First-principles data

At the DFT-PBEsol level, tetragonal tin silicide Sn$_3$Si$_7$ (No. 119) (-1.5% biaxial strain in the (001) plane) shows an electronic density of states near the Fermi level (within about 0.2 eV) of 0.196 states/eV per atom, an E$_{strain}$ of 3.811 meV per atom and an average in-plane normal stress (+ tensile, − compressive) of -1.547 GPa.

At the rSCAN level, rhombohedral Ca-Ni-Al compound CaNi$_2$Al (No. 166) (on the lattice of CaNi2Ga) shows an electronic density of states near the Fermi level (within about 0.2 eV) of 0.573 states/eV per atom and an average Fermi velocity of 4.814 10⁵ m/s.

According to DFT (LDA), orthorhombic Ba2 Cl2 Si1 Sr1 (No. 71) has an electronic density of states near the Fermi level (within about 0.2 eV) of 0.331 states/eV per atom.

According to DFT (r2SCAN), tetragonal Cu2 Ni1 S4 Si1 (No. 121) (remark: not the ground state) has an electronic density of states near the Fermi level (within about 0.2 eV) of 0.488 states/eV per atom, a DOS spin polarization near E$_F$ of -47.94 % and a largest local spin magnetic moment μ$_{spin}$ of 1.140 Bohr magnetons.

According to DFT (r2SCAN), tetragonal lanthanum scandium indium nitride LaSc$_2$InN (No. 123) has an electronic density of states near the Fermi level (within about 0.2 eV) of 0.535 states/eV per atom, an isotropically averaged Drude plasma energy of 2.782 eV, a ħω_p,ab of 2.825 eV, a ħω_p,c of 2.693 eV, a (ρλ)_avg over directions of 22.15 10⁻¹⁶ Ω m² and a bulk resistivity × MFP, basal plane of 21.34 10⁻¹⁶ Ω m².

At the mBEEF level, tetragonal Ca-Zr-Ir compound CaZr$_2$Ir$_2$ (No. 139) (+1.5% biaxial strain in the (001) plane) shows an electronic density of states near the Fermi level (within about 0.2 eV) of 0.729 states/eV per atom, an E$_{strain}$ of 5.289 meV per atom and an average in-plane normal stress (+ tensile, − compressive) of 2.394 GPa.

According to hybrid DFT (HSE06), La3As2Se (Immm) has an electronic density of states near the Fermi level (within about 0.2 eV) of 0.247 states/eV per atom, a Hill shear modulus of 44.13 GPa, a Young's modulus (Voigt–Reuss–Hill average) of 109.9 GPa, a ν$_H$ of 0.245, a polycrystalline P-wave velocity of 4.609 km s⁻¹ and a transverse acoustic velocity v$_T$ in polycrystalline form of 2.677 km s⁻¹.

According to DFT (r2SCAN), tetragonal Ag-Zn-Al compound Ag$_2$Zn$_5$Al (No. 139) has an electronic density of states near the Fermi level (within about 0.2 eV) of 0.300 states/eV per atom.

At the hybrid DFT (HSE06) level, tetragonal Zr-Zn-Sn compound ZrZnSn$_2$ (No. 123) shows an electronic density of states near the Fermi level (within about 0.2 eV) of 0.459 states/eV per atom, an average Fermi velocity of 7.550 10⁵ m/s, a Hill shear modulus of 18.09 GPa, a Young's modulus (Voigt–Reuss–Hill average) of 50.71 GPa, an elastic tensor component C$_{11}$ of 93.33 GPa and an elastic tensor component C$_{12}$ of 88.16 GPa.

At the SCAN level, tetragonal Zr-Nb-Rh compound Zr$_2$NbRh (No. 123) (on the lattice of Zr2NbAu) shows an electronic density of states near the Fermi level (within about 0.2 eV) of 1.119 states/eV per atom and an average Fermi velocity of 3.521 10⁵ m/s.

At the AM05+SOC level, hexagonal vanadium hafnium sulfide VHfS$_4$ (No. 187) shows an electronic density of states near the Fermi level (within about 0.2 eV) of 0.394 states/eV per atom, a largest local spin magnetic moment μ$_{spin}$ of 0.756 Bohr magnetons and a maximum absolute local orbital moment of 0.007 Bohr magnetons.

At the DFT-PBEsol level, hexagonal vanadium nickel silicide VNiSi (No. 194) shows an electronic density of states near the Fermi level (within about 0.2 eV) of 0.930 states/eV per atom, a Hill shear modulus of 96.53 GPa, a Young's modulus (Voigt–Reuss–Hill average) of 252.6 GPa, an isotropically averaged Drude plasma energy of 2.983 eV, a ħω_p,ab of 2.979 eV and a ħω_p,c of 2.992 eV.

According to hybrid DFT (HSE06), Au2CrO2 (P-3m1) (+1% biaxial strain in the (0001) plane) (remark: doubtful) has an electronic density of states near the Fermi level (within about 0.2 eV) of 0.238 states/eV per atom.

According to rVV10, trigonal Nb1 S3 Te1 W1 (No. 156) has an electronic density of states near the Fermi level (within about 0.2 eV) of 0.546 states/eV per atom, a Hill shear modulus of 27.92 GPa, a Young's modulus (Voigt–Reuss–Hill average) of 71.50 GPa, an elastic tensor component C$_{11}$ of 170.3 GPa, an elastic tensor component C$_{12}$ of 46.04 GPa and an elastic tensor component C$_{13}$ of 13.51 GPa.

At the DFT-PBEsol level, tetragonal Ba-Ag-Pt-Au compound BaAg$_2$PtAu (No. 107) (on the lattice of BaMg2PtAu) shows an electronic density of states near the Fermi level (within about 0.2 eV) of 0.345 states/eV per atom, an isotropically averaged Drude plasma energy of 4.248 eV, a ħω_p,ab of 3.901 eV, a ħω_p,c of 4.870 eV, a (ρλ)_avg over directions of 19.34 10⁻¹⁶ Ω m² and a bulk resistivity × MFP, basal plane of 23.74 10⁻¹⁶ Ω m².

According to DFT-PBEsol, orthorhombic Ba2 Ga4 In1 Mg1 Zn2 (No. 21) (-1.5% biaxial strain in the (001) plane) (remark: doubtful) has an electronic density of states near the Fermi level (within about 0.2 eV) of 0.422 states/eV per atom.